First-principles data

[PBEsol on HSE06 geometries] wurtzite gallium nitride, N self-interstitial, charge +2, spin 1/2, about C1 symmetry, nucleus: N with 4 Ga at 1.88 to 1.96 Å, 3.69 Å from the atom with the most spin: a_iso(¹⁴N) = 6.11 MHz, axial part b of the ¹⁴N hyperfine interaction (A∥ = a_iso + 2b) = 1.64 MHz, ¹⁴N NQCC = 0.55 MHz, Voronoi spin population of the atom = 0.031 electrons
[HSE06 ΔSCF on r2SCAN+rVV10 geometries] clean (0001) surface of β-Si₃N₄, Hf atom (bonded to 9 N of the surface) of the adsorbed product of the step HfCl3* → HfCl2* + Cl* (earlier: HfCl4 dissociates at its bond to Cl), coverage 0.67 per nm² (remark: its lab check passed, but had no case like this; the surface is metastable, as it has a lower form; its calibration, in a metal, may not carry over; the product may have lower forms; less sure, as electrons probably drifted into a level that the hole pulls down; less sure for a transition metal in a compound): Hf 4f7/2 core ionization energy (relative to the vacuum level of the surface with no adsorbate, calibrated using one experimental peak) = 22.21 eV
[ωB97M-V/SMD//B3LYP-D4] the aqueous cleavage of the Ge-Ge bond of Ge(GeH3)F2-GeH3 (a cluster model of germanium) by HF, 3 further explicit waters, etchant at 1 mol/L, direct path with no adduct (remark: this method missed its lab check; the change with temperature is unreliable; ωB97M-V's barriers for Ge and SiGe are far above those from measured etch rates): ΔG‡ at 80 °C (maximum rise in G from the reactants or any prior minimum) = 155.1 kJ mol⁻¹, log10 of the reaction rate per bond in 1/s from the Eyring equation at 80 °C with 1 M etchant = -10.1
[r2SCAN+rVV10] otherwise bare Si(001)-2×1 with a single-atomic-layer Ge termination, reaction C2H5* → H* + C2H4(g) (β-hydride elimination; the group's β H atom goes to a surface Ge atom that is two bonds from its site) at the two atoms of one dimer (Ge-C2H5 and Ge-H), 2.36 nm² cell (remark: not checked against measurements; a spin crossing wasn't calculated; a state with two lone dangling bonds may have a lower, spin-polarized form): activation barrier = 1.80 eV, reverse activation energy from the adsorbed products = 0.49 eV
[r2SCAN on r2SCAN+rVV10 geometries] 2H-MoSe2 (P63/mmc) with As on 1.56% of the Se sites (5.0×10²⁰ cm⁻³), bulk layered crystal, periodic array of neutral dopants, at the undoped r2SCAN+rVV10 lattice, no spin-orbit coupling (remark: not checked against measurements): Fermi level depth below the valence band maximum (undoped host, rigid-band approximation, same hole concentration) = 0.240 eV, Fermi-level density of states N(E_F) for the same number of holes in rigid host bands = 3.3e+21 per eV per cm³
[DFT (r2SCAN)] InGaZnO₄ in the amorphous state, O atom (bonded to 3 In; to 4 In without the defect; 2.78 Å from the defect) at interstitial H (charge -1; as a hydroxyl; nearest metals Ga at 2.3 Å, Ga at 2.5 Å, Zn at 2.8 Å, In at 2.9 Å and In at 3.0 Å) (remark: such values missed their lab check; a learned potential made the glass; it may ionize in a larger cell; metals trap two of the electrons, and in HSE06 such forms are almost never as stable as charge +1; includes a lasting rearrangement of the glass): ¹⁷O NMR quadrupolar coupling parameter C_Q = 4.14 MHz, η (EFG) = 0.13
[r2SCAN+rVV10] monoclinic HfO₂ (P21/c) alloyed with Sc and Ta at 12.5% and 12.5% of the metal sites, respectively, stress-free, one quasi-random Hf24Sc4Ta4O64 cell (remark: not checked against measurements): average high-frequency dielectric constant ε_∞ = 4.71
[hybrid DFT (HSE06)] O-site N dopant in amorphous InGaZnO (In/Ga/Zn = 4/1/1) (remark: a learned potential made the glass; not checked against measurements, and a related check on crystals missed; a single hole may be bound too weakly): SD of the (+1/0) CTL over sites = 0.39 eV, SD of the (0/-1) CTL over sites = 0.37 eV, site-to-site spread (1σ) in the (+1/0) defect level position above E_v = 0.43 eV, site-to-site spread (1σ) in the (0/-1) defect level position above E_v = 0.34 eV
[hybrid DFT (HSE06)] layer-ordered wurtzite AlN with Y on 8.33% of cation sites, filling one basal plane after the next adjacent one, stress-free, Al44Y4N48 cell, single domain (remark: the same calculation in r2SCAN+rVV10 missed its lab check): piezoelectric charge coefficient (d33) = 6.7 pm/V, piezoelectric charge coefficient (d31) = -2.8 pm/V, piezoelectric charge coefficient (d15) = -4.1 pm/V, thin-film piezoelectric coefficient d33,f along c, substrate-clamped = 4.78 pm/V
[DFT-PBEsol] fully passivated Ge(100)-2×1 with one OH on each dimer atom along one side of the row and one H on each along the other, band of the antisymmetric C-H stretch of CH3 bonded to N (the highest in wavenumber of 3 such; one mode per cell) at the reacting site after the step O-H* + Hf(NEtMe)4 → O-Hf(NEtMe)3* + HNEtMe, 1.3 nm² cell (remark: not checked against measurements; the product may have lower forms; rough, from few k-points): I_IR per cell (in-plane, x + y) = 17 km/mol
[DFT-PBEsol] clean Si(001)-(2×1) surface, band of the Ge-H stretch of GeH bonded to three Si (one mode per cell) at the reacting site after the step AsH3(g) → AsH2* + H* (at neighbouring atoms of two dimers in one row (bare Ge and bare Ge)), 2.4 nm² cell (remark: not checked against measurements; the product may have lower forms): IR intensity per cell with the field normal to the surface = 7.9 km/mol
[PBEsol on HSE06 geometries] atomistic model 3 of SiO₂ on the (001) surface of silicon, regular Si-Si bond with added F (charge -1; 0.4 Å into the Si from the interface; nearest its centre are Si at 0.7 Å, O at 1.1 Å and O at 1.9 Å) in a stack (remark: atoms' shifts narrowly missed their lab check; one small model of the interface; the passivant doesn't stay bonded at the defect; the named bond stays whole, and another breaks): defect-induced initial-state Si 2p CLS of a single atom at 0.7 Å from the centre of the defect = -0.26 eV, defect-induced initial-state O 1s CLS of a single atom at 1.1 Å from the centre of the defect = -0.29 eV, defect-induced initial-state O 1s CLS of a single atom at 1.9 Å from the centre of the defect = -0.31 eV, defect-induced initial-state Si 2p CLS of a single atom at 2.4 Å from the centre of the defect = -0.67 eV, defect-induced initial-state Si 2p CLS of a single atom at 2.9 Å from the centre of the defect = -0.25 eV, defect-induced initial-state Si 2p CLS of a single atom at 3.2 Å from the centre of the defect = -1.38 eV
[transition-state theory on HSE06-D3(BJ)//r2SCAN+rVV10 with a CCSD(T) cluster correction] OH-terminated SiO₂(101) (α-cristobalite, single silanols, 4.9 OH nm⁻²), etch step (*NH)(*O)2SiF + HF(g) + H2O(g) → (*NH)(*O)SiF2 + *OH + H2O(g) (HF breaking the Si-O back bond, with H2O as the proton's relay; NH in place of one of the site's O neighbours), 1.63 nm² cell (remark: r2SCAN+rVV10 missed its lab check on barriers; the products lie above the transition state): base-10 logarithm of the first-order rate constant in s⁻¹ for reaction of the adsorbed reactant at 25 °C = -9.5, base-10 logarithm of the first-order rate constant in s⁻¹ for reaction of the adsorbed reactant at 250 °C = -0.5, base-10 logarithm of the first-order rate constant in s⁻¹ for reaction of the adsorbed reactant at 600 °C = 4.3
[harmonic transition-state theory on rev-vdW-DF2] the reaction cyclo[C(CH(CH3)2)CH2CH2CH(CH3)CHCH]* → cyclo[C(CH(CH3)2)CH2CH2C(CH3)CHCH]* + H* on Ru(10-15) (remark: this method missed its lab check on barriers): 200 °C forward rate constant, log10(k/s⁻¹) = 11.8, 300 °C forward rate constant, log10(k/s⁻¹) = 12.1, 400 °C forward rate constant, log10(k/s⁻¹) = 12.3, log10 of the reverse rate constant in s⁻¹ at 300 °C, per site at unit coverages = 6.7
[rev-vdW-DF2] MoO(HCl)NCl₂/β-Mo₂N(001) (mixed Mo/N termination) (remark: some starts fell apart, so it may be short-lived): net atoms-in-molecules (AIM) charge of the adsorbate = -1.63 e, ΔWF on adsorption, 1.08 nm² per adsorbate = 0.59 eV, highest harmonic vibrational frequency of the adsorbate = 2583 cm^-1
[DFT (r2SCAN)] ruthenium aluminide (RuAl) [Pm3̄m], one P atom captured by the Ru monovacancy, P next to 7 Ru and 4 Al, one Al atom moved from its own site to a site of Ru (remark: not checked against measurements): ZPE-uncorrected E_bind(P_i–vacancy) with attraction taken as positive = 4.81 eV, ZPE-corrected binding energy of interstitial phosphorus to the vacancy (positive for attraction) = 4.86 eV
[DFT-PBEsol] Zr-substituted perovskite SrTiO₃ (4 Zr on Ti sites per 8 formula units), one quasi-random cell, stress-free, space group Cc, pseudocubic axes a ≤ b ≤ c (remark: not checked against measurements): cell parameter a = 3.981 Å, b-axis lattice constant = 4.009 Å, cell parameter along the c axis = 4.009 Å, V_f.u. = 63.97 Å^3, ⟨B–X–B⟩ angle (B = octahedral cation, X = bridging anion) = 161.8 deg, maximum deviation of the cell angles from 90° = 0.1 deg
[DFT (r2SCAN)] amorphous multicomponent oxide with In, Ga and Zn cations in a mole ratio of 2:1:1, Zn atom (bonded to 4 O; to 5 O without the defect; 4.00 Å from the defect) at an O vacancy (charge +2; the missing O was bonded to 2 In, 1 Ga and 1 Zn; nearest metals Zn at 2.2 Å, Ga at 2.4 Å, In at 2.4 Å, In at 2.6 Å and Zn at 3.5 Å) (remark: not checked against measurements; a learned potential made the glass; without the cell's charged background, about 0.2 eV higher per unit of positive charge; with the core hole its sign may differ): Zn 1s binding energy shift in the initial-state approximation, relative to the Zn mean in the pristine film = 0.41 eV, initial-state zinc 1s core-electron binding energy minus that of the same atom without the defect = 0.43 eV
[rev-vdW-DF2//r2SCAN+rVV10] amorphous Ta2O5 with 4.7 OH per nm², tris(acetylacetonato)ruthenium adsorbed, 1.27 nm² cell (remark: not checked against measurements; crowded by its periodic images; one patch of a glass that a learned potential made; the slab has a lower form): molecular adsorption energy, E(surface + molecule) − E(surface) − E(molecule) = -1.67 eV
[HSE06 on r2SCAN geometries] In-Ga-O in the amorphous phase (In:Ga at. ratio 1:1), Ga atom (neighbours O at 1.79, 1.85 and 1.86 Å; nearest metal In at 2.93 Å; 1.66 Å from the defect) with the most spin in its sphere at an O vacancy (charge +1; the missing O was bonded to 2 In and 1 Ga; nearest metals Ga at 1.7 Å, In at 1.9 Å, In at 2.7 Å, Ga at 3.1 Å and Ga at 3.3 Å) (remark: not checked against measurements; a learned potential made the glass; this method's Ga and In couplings were 30 to 70% too small in two measured radicals; the isotropic part lacks core polarization; this form is never the stable one in HSE06): A_iso(⁶⁹Ga) = 1179 MHz, smallest-magnitude principal value of the ⁶⁹Ga hyperfine tensor = 1116 MHz, ⁶⁹Ga hyperfine coupling A_yy (intermediate-magnitude principal value) = 1119 MHz, principal ⁶⁹Ga HFCC (largest in magnitude) = 1302 MHz
[optB88-vdW//rev-vdW-DF2] HI adsorbed on Ni(111) (remark: the same calculation in rev-vdW-DF2 missed its lab check; some starts fell apart, so it may be short-lived): adsorption energy, with more negative values meaning stronger binding = -0.59 eV
[hybrid DFT (HSE06)] ordered In₀.₁₂₅Al₀.₈₇₅N [Cm], substitutional Zr on the Al site, an ordered alloy, on the 4b site with 4 N neighbours at a mean 1.90 Å, with the pure elements as reservoirs (remark: a hybrid suits this metal reservoir poorly; not checked against measurements): E_form (E_F at midgap) = 0.19 eV, equilibrium charge state for a mid-gap Fermi level = 1 e, ΔE_f(q = +1) with the Fermi energy at the VBM = -2.09 eV, ΔE_f(q = 0) with the Fermi energy at the VBM = 2.14 eV
[DFT (r2SCAN)] amorphous In-Ga-Zn oxide (In:Ga:Zn = 4:2:3), Ga atom (neighbours O at 1.84, 1.87, 1.93 and 2.15 Å; H at 1.73 Å; nearest metal Ga at 3.10 Å; 1.73 Å from the defect) at an O vacancy holding one H (charge +1; as H on metal; the missing O was bonded to 2 In and 1 Ga; nearest metals Ga at 1.7 Å, In at 2.2 Å, In at 2.3 Å, Zn at 2.7 Å and Zn at 3.5 Å) (remark: not checked against measurements; a learned potential made the glass; without the cell's charged background, about 0.2 eV higher per unit of positive charge; with the core hole its sign may differ): Ga 1s binding energy shift in the initial-state approximation, relative to the Ga mean in the pristine film = 0.41 eV, initial-state gallium 1s core-electron binding energy minus that of the same atom without the defect = 0.42 eV
[r2SCAN+rVV10] t-phase (P42/nmc) HfO₂ with Zr dopants on 25% of cation sites filling adjacent cation planes in turn, planes normal to b in the polar phase, stress-free, Hf24Zr8O64 cell: effective coordination of Zr atoms = 6.8, average bond length of Zr = 2.158 Å, effective coordination of Hf atoms = 6.6, average bond length of Hf = 2.138 Å, effective coordination of O atoms = 3.3, average bond length of O = 2.143 Å